{"formula": "Ni3Si", "sg": "Pm-3m", "case": "cleavage on the (111) plane, L12 structure, cut between atomic planes 2.00 Å apart, with Ni and Si outermost on both sides", "xc": "r2SCAN meta-GGA", "remark": "r2SCAN probably overstates the clean faces' magnetism", "traction at a rigid opening displacement of 1.4 Å [GPa]": 13.9, "traction at a rigid opening displacement of 1.9 Å [GPa]": 7.36, "traction at a rigid opening displacement of 2.6 Å [GPa]": 2.38, "traction at a rigid opening displacement of 3.6 Å [GPa]": 0.26}
{"formula": "tetragonal CuAu", "sg": "P4/mmm", "case": "(111) cleavage, L1₀-ordered, cleavage between atomic layers 2.23 Å apart, exposing copper and gold on each side", "xc": "r2SCAN meta-GGA", "traction at a rigid opening displacement of 0.15 Å [GPa]": 10.4, "traction at a rigid opening displacement of 0.3 Å [GPa]": 15.0, "traction at a rigid opening displacement of 0.45 Å [GPa]": 16.3, "traction at a rigid opening displacement of 0.6 Å [GPa]": 15.8, "traction at a rigid opening displacement of 0.8 Å [GPa]": 13.8, "traction at a rigid opening displacement of 1.05 Å [GPa]": 11.1}
{"formula": "CrSi2", "sg": "P6222", "case": "cleavage on the (0001) plane, C40 structure, cut between atomic planes 2.10 Å apart, with Cr and Si outermost on both sides", "xc": "r2SCAN meta-GGA", "traction at a rigid opening displacement of 0.15 Å [GPa]": 22.8, "traction at a rigid opening displacement of 0.3 Å [GPa]": 34.0, "traction at a rigid opening displacement of 0.45 Å [GPa]": 37.4, "traction at a rigid opening displacement of 0.6 Å [GPa]": 35.9, "traction at a rigid opening displacement of 0.8 Å [GPa]": 29.3, "traction at a rigid opening displacement of 1.05 Å [GPa]": 19.5}
{"formula": "hexagonal Re (rhenium)", "sg": "P6_3/mmc", "case": "(11-20) cleavage, interlayer spacing 1.38 Å at the cleavage plane", "xc": "r2SCAN meta-GGA", "remark": "in r2SCAN the structure is unstable, or nearly so, even before it's strained", "traction at a rigid opening displacement of 0.15 Å [GPa]": 25.0, "traction at a rigid opening displacement of 0.3 Å [GPa]": 37.6, "traction at a rigid opening displacement of 0.45 Å [GPa]": 43.5, "traction at a rigid opening displacement of 0.6 Å [GPa]": 45.0, "traction at a rigid opening displacement of 0.8 Å [GPa]": 41.4, "traction at a rigid opening displacement of 1.05 Å [GPa]": 35.2}
{"formula": "TaN", "sg": "P-62m", "case": "cleavage on the (0001) plane, ε-phase structure, a cut that shares one atomic plane's atoms between the two sides, with N outermost on one side and Ta and N on the other", "xc": "r2SCAN meta-GGA", "remark": "r2SCAN probably overstates the clean faces' magnetism; this cut was chosen for its relaxed work, and a flat one may break fewer bonds", "traction at a rigid opening displacement of 0.15 Å [GPa]": 35.8, "traction at a rigid opening displacement of 0.3 Å [GPa]": 55.6, "traction at a rigid opening displacement of 0.45 Å [GPa]": 63.7, "traction at a rigid opening displacement of 0.53 Å [GPa]": 64.7, "traction at a rigid opening displacement of 0.6 Å [GPa]": 63.7, "traction at a rigid opening displacement of 0.8 Å [GPa]": 54.6}
{"formula": "hexagonal ZrB2 (zirconium diboride)", "sg": "P6/mmm", "case": "(11-20) cleavage, AlB2-type, cleaved between atomic planes spaced 1.58 Å apart, both surfaces Zr/B-terminated", "xc": "r2SCAN meta-GGA", "traction at a rigid opening displacement of 0.15 Å [GPa]": 29.5, "traction at a rigid opening displacement of 0.3 Å [GPa]": 46.3, "traction at a rigid opening displacement of 0.45 Å [GPa]": 54.3, "traction at a rigid opening displacement of 0.6 Å [GPa]": 56.3, "traction at a rigid opening displacement of 0.8 Å [GPa]": 53.5, "traction at a rigid opening displacement of 1.05 Å [GPa]": 43.3}
{"formula": "AlN", "sg": "P63mc", "case": "cleavage on the (11-22) plane, wurtzite structure, a corrugated cut whose sides interlock by 0.31 Å, with Al outermost on one side and N on the other", "xc": "r2SCAN meta-GGA", "remark": "this cut was chosen for its relaxed work, and a flat one may break fewer bonds", "traction at a rigid opening displacement of 1.05 Å [GPa]": 50.6, "traction at a rigid opening displacement of 1.4 Å [GPa]": 36.8, "traction at a rigid opening displacement of 1.9 Å [GPa]": 19.3, "traction at a rigid opening displacement of 2.6 Å [GPa]": 3.77, "traction at a rigid opening displacement of 3.6 Å [GPa]": 0.93}
{"formula": "cubic Cu3Pt", "sg": "Pm-3m", "case": "(100) cleavage, AuCu₃-type structure, d = 1.84 Å at the cleavage plane, terminations Cu–Pt and Cu", "xc": "r2SCAN meta-GGA", "traction at a rigid opening displacement of 0.15 Å [GPa]": 13.6, "traction at a rigid opening displacement of 0.3 Å [GPa]": 21.6, "traction at a rigid opening displacement of 0.45 Å [GPa]": 25.1, "traction at a rigid opening displacement of 0.6 Å [GPa]": 26.0, "traction at a rigid opening displacement of 0.8 Å [GPa]": 24.3, "traction at a rigid opening displacement of 1.05 Å [GPa]": 20.2}
{"formula": "PtCoO2", "sg": "R-3m", "case": "cleavage on the (0001) plane, delafossite structure, cut between atomic planes 2.00 Å apart, with O outermost on one side and Pt on the other", "xc": "r2SCAN meta-GGA", "remark": "r2SCAN probably overstates the clean faces' magnetism", "traction at a rigid opening displacement of 1.05 Å [GPa]": 21.6, "traction at a rigid opening displacement of 1.4 Å [GPa]": 11.7, "traction at a rigid opening displacement of 1.9 Å [GPa]": 4.63, "traction at a rigid opening displacement of 2.6 Å [GPa]": 1.64, "traction at a rigid opening displacement of 3.6 Å [GPa]": 0.36}